Calculated properties

Task: estimate the RPBE result for diffusion of the pair of substitutional Ti and a vacancy on Al sites along the (211) twin boundary in θ-CuAl2 (remark: not checked against measurements; a lower path may exist).
Answer: migration barrier along [01-1] 1.19 eV, in-plane diffusion barrier normal to [01-1] 1.19 eV, minimum migration barrier over directions, relative to the bulk value -0.14 eV and migration barrier in the easiest direction minus the bulk's, plus the segregation energy -0.44 eV

Q: What does DFT-r2SCAN give for a Ga vacancy near the GaAs(110)/HfO2 interface (5.0 Å into the GaAs from interface 2, lower (110) GaAs surface against HfO2, 4 As nearest neighbours) (remark: one site in one model; one charge is only metastable; the defect moves or rebonds away from this site; the same calculation in HSE06 missed its lab check)?
A: The thermodynamic charge transition level ε(+3/+2) referenced to the GaAs valence band maximum is -0.04 eV, the thermodynamic charge transition level ε(+3/+1) referenced to the GaAs valence band maximum is -0.31 eV and the thermodynamic charge transition level ε(+2/+1) referenced to the GaAs valence band maximum is -0.57 eV.

Q: What does DFT-PBEsol give for ZrO2 + 3.12 at.% Ge + 3.12 at.% Sn (cation basis), orthorhombic Pbca, antipolar (zero external stress, random alloy modelled by one Zr30GeSnO64 SQS) (remark: not checked against measurements)?
A: The pseudocubic short-axis length is 5.018 angstrom, the intermediate axis length of the pseudocubic unit cell is 5.064 angstrom and the longest cell edge in the pseudocubic setting is 5.233 angstrom.

Task: estimate the HSE06 (relaxed in HSE06) result for a substitutional H on an O site in amorphous indium titanium oxide (In/Ti = 5/1) (mean across sites, EF at CBM, reservoirs ½O2 and ½H2) (remark: a learned potential made the glass; not checked against measurements; single trapped electrons weren't searched, and may be lower in hybrids; some of its traps are shallow in r2SCAN, and may ionise in a larger cell; at some sites another trap is over 1 eV lower).
Answer: formation energy in charge state -1 4.50 eV

Task: estimate the ωB97M-V/SMD//B3LYP-D4 result for the aqueous HO2⁻ oxidation of Si-C in Si(OH)2F-CH3, a cluster model for low-k organosilicate glass (3 additional explicit water molecules, 1 M etchant, stepwise oxidation) (remark: this method missed its lab check).
Answer: electronic energy of the pre-reaction complex with respect to the separated reactants -77.6 kJ mol⁻¹, ΔE‡_el (separated reactants → TS1, Si-O bond formation) -48.2 kJ mol⁻¹, electronic energy of the adduct intermediate relative to the separated reactants -73.7 kJ mol⁻¹ and electronic energy of the post-reaction complex with respect to the separated reactants -413.0 kJ mol⁻¹

Task: estimate the r2SCAN+rVV10//rev-vdW-DF2 result for dissociation of adsorbed CH3NH2 into CH2NH2* and H* on Al-terminated Ni2Al3(10-11) (remark: not checked against measurements).
Answer: energy of reaction with all species adsorbed separately -0.52 eV

Q: What does DFT-r2SCAN give for interstitial iron (Fe_i) diffusion in iridium monosilicide (Pnma) (cell setting with b < a < c)?
A: The q_Bader(Fe) at the transition state is 0.45 e, the local magnetic moment on Fe in the transition state is 2.90 Bohr magnetons, the V_rel (saddle point) is 14.5 Å^3, the closest Fe-Si contact in the saddle-point configuration is 2.22 angstrom and the closest Fe-Ir contact in the saddle-point configuration is 2.42 angstrom.

Q: What does HISS give for Fe on Ga's site near the interface of Al2O3 on GaN(0001) (3.4 Å into the GaN from interface 1, the Ga face, (0001), of GaN against Al2O3) (remark: one site in one model)?
A: The thermodynamic charge transition level ε(0/-1) referenced to the GaN valence band maximum is 2.74 eV.

Task: estimate the PBEsol on HSE06 geometries result for an yttrium–chlorine defect pair (Y_Zr–Cl_O) in monoclinic zirconia (P21/c) (charge +1, spin 1/2, on the O site with 3 Zr at a mean 2.09 Å, about C1 symmetry, nucleus: Zr with 6 O at 2.04 to 2.23 Å and 1 Cl at 2.57 Å, 4.92 Å from the atom with the most spin) (remark: this charge is never the stable one).
Answer: ⁹¹Zr nuclear quadrupole coupling constant (NQCC) -39.9 MHz and site spin magnetisation (Voronoi-cell integration) 0.016 electrons

Task: estimate the LAK on r2SCAN geometries result for a Ga atom (bonded to 4 O; 3.06 Å from the defect) at an O vacancy with one H 3.4 Å away (charge -1; as H on metal; the missing O was bonded to 2 Ga and 2 Zn; the metals nearest to the vacant site are Zn at 1.3 Å, Zn at 1.6 Å, Ga at 2.3 Å, In at 2.8 Å and Ga at 3.2 Å) in amorphous InGaZnO4 (cooled at 3 K/ps) (remark: such values missed their lab check; a learned potential made the glass; it may ionize in a larger cell; metals trap two of the electrons, and in HSE06 such forms are almost never as stable as charge +1; the sign means little, as η is near 1).
Answer: C_Q(⁷¹Ga) -6.5 MHz

Task: estimate the DFT-r2SCAN result for C on N's site next to O on N's site in wurtzite AlN (P63mc) (charge 0, Cs symmetry, atom: the defect's O, with 4 Al as neighbours).
Answer: highest single-atom vibrational wavenumber with all other atoms frozen 487 cm^-1, Einstein wavenumber along the intermediate principal axis (all other atoms fixed) 481 cm^-1 and Einstein-oscillator wavenumber ν̃_E for one atom vibrating along its axis of smallest force constant in an otherwise rigid lattice 435 cm^-1

Q: What does DD-RSH-CAM give for a tungsten-on-aluminum substitution (W_Al) in ordered In0.5Al0.5P (P-4m2) (remark: a charge may not be stable)?
A: The highest stable charge state is 2 e.

Q: What does PBE0-D3(BJ)/SMD//B3LYP-D4 give for the acid hydrolysis of the Si-H bond of SiH2(GeH3)-H (a cluster model of SiGe) with H3O⁺ in aqueous solution (with 3 extra water molecules treated explicitly, 1 mol L⁻¹ etchant, direct pathway involving no adduct) (remark: this method missed its lab check; the change with temperature is unreliable; probably too high, as the hydronium must stay beside the bond)?
A: The log10 of the pseudo-first-order Eyring rate constant per bond in s⁻¹ at 80 °C and 1 mol/L etchant is -7.2 and the log10 of the pseudo-first-order Eyring rate constant per bond in s⁻¹ at 160 °C and 1 mol/L etchant is -5.1.

Task: estimate the ωB97M-V/SMD//B3LYP-D4 result for the first TS in the Si-O bond-breaking reaction of HF2⁻(aq) with the SiO2 model cluster Si(OSiH3)(OH)2-OSiH3 (1 further explicit water, etchant at 1 mol/L, associative path; at this point: Si-F forms).
Answer: Wiberg bond index (WBI) for the Si-O bond to the departing group 0.68, IAO partial charge of the central Si 1.90 e, IAO-derived partial atomic charge on the O being displaced -1.02 e and WBI(Si–F, forming) 0.26

Task: estimate the DFT-PBEsol result for the band of the antisymmetric Hf-Cl stretch of Cl bonded to Hf (one mode per cell) at the reacting site after the step S-H* + HfCl4 → S-HfCl3* + HCl on sphalerite-type ZnS(110) with a 2:1 mix of molecular and dissociated (SH + H) H2S, totaling one molecule per surface Zn (computational cell 1.2 nm² in area) (remark: the product may have lower forms).
Answer: band position (harmonic approximation) 341 cm^-1

Task: estimate the result of a mean-field microkinetic model on RPBE//rev-vdW-DF2 (worse than guessing on published processes) for thermal ALD of CuAl on Al/Cu-terminated η2-CuAl(001) (axes b < c < a) from Cu(P(CH3)3)(acac), then Al(CH3)3, then H2 (doses: 10 Pa for 2 s then 100 Pa for 10 s then 100 Pa for 10 s, with 5 s purges, acac: acetylacetonate) (remark: this model missed its lab check; growth from the precursor alone may be false; the model has no sink for the precursor's carbon, so any that stays limits growth; saturation is unsure, as dense layers rebuild the surface; no growth of CuAl, with solid C favoured; that may be false, as this functional puts deposition too far uphill).
Answer: net Al deposition per ALD cycle at 100 °C 0.00 atoms/nm² and net Cu deposition per ALD cycle at 100 °C 0.00 atoms/nm²

Task: estimate the DFT (LDA) result for monoclinic (P21/c) Hf0.5Zr0.5O2 with Sc on 6.25% of the cation sites and P on 6.25% of the cation sites (stress-free, one quasi-random Hf14Zr14Sc2P2O64 cell).
Answer: average clamped static dielectric constant 18.2, lowest principal static κ at fixed strain 15.7, second-largest principal static permittivity at constant strain 18.3 and highest principal static relative permittivity at constant strain 20.7

Task: estimate the PBEsol (partly with r2SCAN force constants) + T-matrix and Boltzmann transport result for a nickel interstitial defect (Ni_i) in indium phosphide (charge state +1, 1 unpaired electron, free-carrier scattering neglected, defect concentration 1 × 10²⁰ cm⁻³) (remark: the same calculation in r2SCAN missed its lab check on dopants that give free carriers; the defect's scattering is probably a little low; leaves out scattering by the defect's spin or reorientation; from a small supercell, whose images affect the defect strongly; sensitive to a small gap between the defect's levels).
Answer: lattice thermal conductivity κL at 300 K for a boundary mean free path of 20 nm 3.31 W m-1 K-1, lattice thermal conductivity κL at 300 K for a boundary mean free path of 100 nm 6.51 W m-1 K-1 and lattice thermal conductivity κL at 300 K for a boundary mean free path of 1000 nm 11.9 W m-1 K-1

Task: estimate the HISS result for the oxygen vacancy with an added fluorine atom near the interface of Al2O3 deposited on cation-terminated In0.5Ga0.5As(001) (0.1 Å into the In0.5Ga0.5As from interface 1, its upper cation-terminated (001) face against Al2O3) (remark: one site in one model; includes a wider rearrangement of the stack; not checked against measurements).
Answer: ΔE(passivation) with F2 molecules as the source or sink of atoms, for εF at midgap in In0.5Ga0.5As (negative values exothermic) -4.14 eV and reaction energy of passivation by HF with 1/2 H2 released (negative if exothermic), EF at mid-gap of In0.5Ga0.5As -1.10 eV

Q: What does LC-ωPBE-D3(BJ)/SMD//B3LYP-D4 give for Si–C bond cleavage by aqueous HF2⁻ in the low-k organosilicate cluster model Si(OH)3-CH3 (4 added explicit waters, c(etchant) = 1 mol/L, along the associative path) (remark: this method missed its lab check)?
A: The Gibbs free energy of association of the separated reactants into the reactant complex at 25 °C is 13.5 kJ mol⁻¹, the relative Gibbs energy of TS1 (Si-F formation, 25 °C, separated reactants taken as zero) is 70.0 kJ mol⁻¹, the Gibbs free energy of the intermediate (adduct) relative to the separated reactants at 25 °C is 50.7 kJ mol⁻¹, the Gibbs free energy of TS2 (Si–C bond cleavage with H transfer) relative to the separated reactants at 25 °C is 163.3 kJ mol⁻¹ and the Gibbs free energy of the product complex relative to the separated reactants at 25 °C is -86.1 kJ mol⁻¹.

Task: estimate the DFT-HSE06 result for V_O near the interfaces of an Al2O3/SiO2 bilayer on Si(001) (Si(001)/a-SiO2, lower interface (#4), 2.6 Å into the SiO2, bonded to 2 Si) (remark: one site in one model; a metastable level; the defect moves or rebonds away from this site; this method missed its lab check).
Answer: +2/+1 trap level above the silicon valence band edge 0.42 eV, EC − Et (+2/+1, Si) 0.70 eV, (+2/+1) charge transition level above the VBM of amorphous Al2O3 3.59 eV, (+2/+1) charge transition level below the CBM of amorphous Al2O3 1.84 eV, (+2/+1) charge transition level above the VBM of amorphous SiO2 4.08 eV and (+2/+1) charge transition level below the CBM of amorphous SiO2 3.40 eV

Task: estimate the rev-vdW-DF2 result for the reaction Ru(cymene)(tmm)* + O* → Ru(cyclo[C(CH(CH3)2)CHCHC(CH2)CHCH])(tmm)* + OH* on Ru(0001) precovered with 5.0 O per nm² (1.59 nm² cell, cymene: p-cymene, tmm: trimethylenemethane) (remark: this method missed its lab check on clean surfaces' barriers; the clean surface's cell may differ in width).
Answer: coverage-induced shift of the transition-state energy from its clean-surface value, both relative to the gas phase 0.63 eV

Task: estimate the r2SCAN ΔSCF on r2SCAN+rVV10 geometries result for a C atom (in C5H7O2; bonded to H and 2 C) of reacted acetylacetone (enol) (split into C5H7O2 (on Zn) and H (on O)) on fluorinated wurtzite ZnO(10-10) with 11.9 F per nm² (adsorbed at an areal density of 0.75/nm²) (remark: its lab check passed, but had no case like this; the surface is metastable, as it has a lower form; other products may be lower).
Answer: EB(C 1s) (adsorbate-free surface E_vac = 0, calibrated to one experimental line) 290.44 eV

Task: estimate the DFT-r2SCAN result for Mg at the Σ3 (111)[1-10] symmetric tilt grain boundary in bcc W (substituting for W, 5.75 solute atoms per nm²).
Answer: shortest Mg-W contact 2.89 angstrom, QTAIM (Bader) atomic charge of the Mg solute 1.58 e and normal expansion relative to the clean grain boundary -0.04 angstrom